Simulation summary

With r2SCAN+rVV10, we obtain for Cd-site Cr (Cr_Cd) in CdSiP2 chalcopyrite (1 of 10 replaced) a calculated largest spacing between adjacent energy levels near the Fermi level of 0.807 eV and a calculated energy separation between the highest filled and lowest empty states of 0.807 eV. In experiments on undoped CdSiP2 (chalcopyrite, I-42d), the band gap is 2.2 eV (298 K).
With r2SCAN, we obtain for a neutral Cu vacancy (V_Cu) (next to 3 Al and 9 Cu) in Ag3Cu2Al3 (space group #156) (32-atom supercell, referenced to the pure elements) a formation energy E_f of 0.83 eV.
Calculations on CaCu2Zn9 (space group #191) with r2SCAN yield a mean density of states in a window of roughly ±0.4 eV centred on EF of 0.239 states/eV per atom.
With HSE06, we obtain for ScZr3S (space group #221) a calculated VBM–CBM gap of 0.00 eV.
Calculations on the (100) surface plane of Mg2HfO4 (space group #12) (21.1 Å thick film) with LDA yield an E_vac − E_CBM of 2.62 eV.
With PBEsol, we obtain for Ir-site Lu (Lu_Ir) in A15 Nb3Ir (dopant: Lu, 12.5%) a mean density of states in a window of roughly ±0.4 eV centred on EF of 0.837 states/eV per atom.
Calculations on a sheet of Mo3S2SeTe3 (space group #8) (1-layer) with r2SCAN+rVV10 (remark: doubtful) yield an E_vac − E_CBM of 4.24 eV.
Calculations on a neutral Se vacancy (V_Se) (next to 1 In and 3 Ti) in CuTi4InSe8 (space group #119) (periodic cell with 28 atoms) with BLYP yield a mean density of states in a window of roughly ±0.4 eV centred on EF of 0.557 states/eV per atom, a spin polarization near the Fermi level of 54.46 %, a total spin moment ms of the cell of 7.194 μB and a largest atomic spin magnetic moment of 0.887 μB.
Calculations on the (010) surface of Zr4Co (space group Ibam) (12.6 Å film) with r2SCAN yield a work function of 3.44 eV.
With HISS, we obtain for the (110) surface of Fe2CoPt3 (space group P2/m) (9.2 Å film) a mean density of states in a window of roughly ±0.2 eV centred on EF of 0.198 states/eV per atom, a spin polarization near the Fermi level of 2.70 % and a largest atomic spin magnetic moment of 3.544 μB.
With LAK, we obtain for Si substituting for Pt in Pt3Al (space group Pm-3m) (4.17% Si) a mean density of states in a window of roughly ±0.4 eV centred on EF of 0.385 states/eV per atom.
With SevenNet-l3i5 (machine-learned potential), we obtain for the (11-20) surface plane of CaPtP (space group #187) (4.0 Å thick film) a surface energy of 0.91 J m-2.
With HSE06, we obtain for CoCu3Ni (space group Cm) (remark: doubtful: the cell isn't fully relaxed) a mean density of states in a window of roughly ±0.4 eV centred on EF of 0.284 states/eV per atom, a spin polarization near the Fermi level of -21.02 %, a largest atomic spin magnetic moment of 2.029 μB and a ΔH_mix relative to Co4Ni (I4/m) and Cu4Ni (I4/m) of 4.642 meV/atom.
Calculations on Ca2MgS3 (space group P-3m1) with PBEsol+D3(BJ) yield a calculated VBM–CBM gap of 2.41 eV.
Calculations on the neutral Se self-interstitial (Se_i) in LiH3Se2O6 (space group #1) (periodic cell with 72 atoms) with PBEsol (remark: doubtful: it relaxed to a cell whose proportions differ from the given one's by over 8%) yield a calculated largest spacing between adjacent energy levels near the Fermi level of 2.881 eV and a calculated energy separation between the highest filled and lowest empty states of 2.881 eV. Measurements on undoped LiH3Se2O6 (Pc) find an optical gap of 4.9 eV (single crystal, 298 K, approximate value, optical absorption edge).
Calculations on Te-site Br (Br_Te) in Ge2SeTe (space group #160) (1 of 7 replaced) with r2SCAN yield a ΔE_sub of 0.47 eV.
With r2SCAN+D4, we obtain for a neutral Zn vacancy (V_Zn) (site 4 of 4) in CdHg3Zn4S8 (space group #156) (48-atom supercell, referenced to the pure elements) (remark: doubtful: it includes the strain energy of another functional's geometry) a formation energy E_f of 4.23 eV.
Calculations on a (101) film of FeAu4 (approximately 8 Å thick, {551} in cubic notation, with copper replacing the outermost gold) with r2SCAN yield a net magnetization of 0.64 μ_B/atom.
With PBEsol, we obtain for SrTaIr (space group #129) a calculated VBM–CBM gap of 0.00 eV.
Calculations on the neutral Zn self-interstitial (Zn_i) in La2Zn4Ga3Sn (space group #115) (periodic cell with 30 atoms) with PBEsol yield a mean density of states in a window of roughly ±0.4 eV centred on EF of 0.271 states/eV per atom.
Calculations on Sc5CO5 (space group C2/m) with MACE-MPA-0 (machine-learned potential) (remark: without LO-TO splitting) yield a highest Γ-point phonon frequency of 577 1/cm.
Calculations on a neutral S vacancy (V_S) (site 6 of 6) in TaMoS3Te (space group #6) (periodic cell with 24 atoms) with HISS yield a mean density of states in a window of roughly ±0.4 eV centred on EF of 0.230 states/eV per atom.
Calculations on a neutral Ba vacancy (V_Ba) in BaCu2In (space group #166) (32-atom supercell, referenced to the pure elements) with HSE06 (remark: doubtful: it includes the strain energy of another functional's geometry) yield a formation energy E_f of 2.38 eV.
With r2SCAN, we obtain for Ga-site Li (Li_Ga) in chalcopyrite CuGaS2 (space group #122) (1 of 8 replaced) an a of 5.296 Å, a cell length c of 10.61 Å, an average distance from the dopant site to its 4 nearest neighbors of 2.350 Å and a change in cell volume per atom of 0.110 %.